Formula & Symmetry & Method & Result \\
\hline
MgPd2Sb & Immm & PBEsol & mean density of states in a window of roughly ±0.4 eV centred on E$_{F}$ 0.318 states/eV per atom \\
monoclinic HfTi$_{5}$Mo$_{2}$Ga$_{4}$ & C2/m & r²SCAN+SOC & mean density of states in a window of roughly ±0.4 eV centred on E$_{F}$ 0.523 states/eV per atom; mixing enthalpy with respect to Cmmm Ti$_{3}$MoGa$_{2}$ and Cmmm Hf$_{3}$MoGa$_{2}$ 30.99 meV per atom \\
TaNbIr4Al6 & I4/mmm & r²SCAN+rVV10 & mean density of states in a window of roughly ±0.4 eV centred on E$_{F}$ 0.232 states/eV per atom \\
monoclinic AgBSe$_{2}$ & C2/m & optB88-vdW & mean density of states in a window of roughly ±0.4 eV centred on E$_{F}$ 0.298 states/eV per atom \\
orthorhombic MgCuPtZn$_{3}$ & Amm2 & r²SCAN+SOC & mean density of states in a window of roughly ±0.4 eV centred on E$_{F}$ 0.342 states/eV per atom; mixing enthalpy with respect to P6/mmm MgPt$_{2}$Zn$_{3}$ and P6/mmm MgCu$_{2}$Zn$_{3}$ -27.47 meV per atom \\
Co6Zn3Si2Ge & Cmmm & r2SCAN & mean density of states in a window of roughly ±0.4 eV centred on E$_{F}$ 0.539 states/eV per atom \\
orthorhombic ScHf$_{3}$Ti$_{2}$ & Amm2 & PBEsol & mean density of states in a window of roughly ±0.4 eV centred on E$_{F}$ 1.014 states/eV per atom; polycrystalline shear modulus in the Voigt-Reuss-Hill approximation 55.26 GPa; Hill-averaged Young's modulus 140.5 GPa; largest normal-mode wavenumber at the simulation cell's Brillouin-zone center 237.5 cm⁻¹; mixing enthalpy with respect to P$\bar{6}$2m ScTi$_{5}$ and P$\bar{6}$2m ScHf$_{5}$ 28.88 meV per atom; Voigt-Reuss-Hill Poisson ratio ν$_{VRH}$ 0.271 \\
monoclinic TiTa$_{2}$C$_{3}$ & C2/m & HSE12 & mean density of states in a window of roughly ±0.4 eV centred on E$_{F}$ 0.220 states/eV per atom \\
Nb2V3Al & R-3m & WC & mean density of states in a window of roughly ±0.4 eV centred on E$_{F}$ 1.109 states/eV per atom \\
trigonal ZrTi$_{3}$S$_{7}$Se & P3m1 & rVV10 & mean density of states in a window of roughly ±0.4 eV centred on E$_{F}$ 0.313 states/eV per atom; polycrystalline shear modulus in the Voigt-Reuss-Hill approximation 25.82 GPa; Hill-averaged Young's modulus 63.86 GPa; elastic stiffness constant C$_{11}$ 131.6 GPa; elastic stiffness constant C$_{12}$ 29.84 GPa; elastic stiffness constant C$_{13}$ 12.39 GPa \\
monoclinic WB & P2$_{1}$/m & WC & mean density of states in a window of roughly ±0.4 eV centred on E$_{F}$ 0.391 states/eV per atom \\
SrAgAuAl3 & P63/mmc & r2SCAN & mean density of states in a window of roughly ±0.4 eV centred on E$_{F}$ 0.285 states/eV per atom; largest normal-mode wavenumber at the simulation cell's Brillouin-zone center 363.6 cm⁻¹; mixing enthalpy with respect to P6/mmm SrAg$_{2}$Al$_{3}$ and P6/mmm SrAu$_{2}$Al$_{3}$ -0.134 meV per atom \\
tetragonal HfPd$_{2}$Al & P4/mmm & PBEsol & mean density of states in a window of roughly ±0.4 eV centred on E$_{F}$ 0.637 states/eV per atom; polycrystalline shear modulus in the Voigt-Reuss-Hill approximation 40.96 GPa; Hill-averaged Young's modulus 113.6 GPa; largest normal-mode wavenumber at the simulation cell's Brillouin-zone center 282.2 cm⁻¹; energy relative to the Fm$\bar{3}$m phase 52.42 meV per atom; Voigt-Reuss-Hill Poisson ratio ν$_{VRH}$ 0.387 \\
hexagonal SrZn$_{5}$ & P6/mmm & optB88-vdW & mean density of states in a window of roughly ±0.4 eV centred on E$_{F}$ 0.399 states/eV per atom \\
rhombohedral Hf$_{2}$TaZr$_{3}$N$_{6}$ & R32 & r²SCAN+SOC & mean density of states in a window of roughly ±0.4 eV centred on E$_{F}$ 0.291 states/eV per atom \\
monoclinic Ge$_{5}$Sn$_{3}$C$_{6}$ & Cm & r²SCAN+rVV10 & mean density of states in a window of roughly ±0.4 eV centred on E$_{F}$ 0.209 states/eV per atom \\